First-principles data

| Formula | Symmetry | Theory | Result | experiment |
|---|---|---|---|---|
| ScSbS3 | R-3m, No. 166 | r²SCAN+D4 | mass per unit volume 3.78 g/cc; decomposition energy (negative if stable) 91 meV/atom | - |
| Mg2Rh3As3 | Immm, No. 71 | r²SCAN | mass per unit volume 6.96 g/cc; decomposition energy (negative if stable) 230 meV/atom; cohesive energy 4.01 eV atom⁻¹; density of states at the Fermi level 0.31 per eV per atom | - |
| sodium germanate | Cmc21, No. 36 | r²SCAN | mass per unit volume 3.37 g/cc; decomposition energy (negative if stable) -57 meV/atom; cohesive energy 4.36 eV atom⁻¹ | density = 3.31 g/cm³ (orthorhombic) |
| LaAuGe | P63mc, No. 186 | r²SCAN+rVV10 | mass per unit volume 9.59 g/cc; decomposition energy (negative if stable) -44 meV/atom; cohesive energy 5.01 eV atom⁻¹; density of states at the Fermi level 0.19 per eV per atom | - |
| PdIn24As7Se48 | P1 | r²SCAN+rVV10 | mass per unit volume 5.48 g/cc; decomposition energy (negative if stable) 45 meV/atom; cohesive energy 3.24 eV atom⁻¹ | - |
| Ta2Te3 | C2/m, No. 12 | r²SCAN+rVV10 | mass per unit volume 9.34 g/cc; decomposition energy (negative if stable) -20 meV/atom; cohesive energy 5.26 eV atom⁻¹; density of states at the Fermi level 0.32 per eV per atom | - |
| Ca4Ag3In | Pmm2, No. 25 | r²SCAN | mass per unit volume 4.50 g/cc; decomposition energy (negative if stable) 27 meV/atom; cohesive energy 2.77 eV atom⁻¹; density of states at the Fermi level 0.67 per eV per atom | - |
| LaCuTeS | P21/c | r²SCAN+rVV10 | mass per unit volume 6.44 g/cc; decomposition energy (negative if stable) -27 meV/atom; cohesive energy 5.00 eV atom⁻¹ | - |